DFT results

a-InGaZnO4, O atom (bonded to 2 In and 1 Ga; 2.75 Å from the defect) at interstitial H (charge +1; as a hydroxyl; nearest metals In at 2.3 Å, Ga at 2.4 Å, In at 2.5 Å, Ga at 2.6 Å and Ga at 2.9 Å) by r2SCAN (remark: such values missed their lab check; a learned potential made the glass) -> C_Q (e²qQ/h) of ¹⁷O 5.35 MHz, ηQ 0.57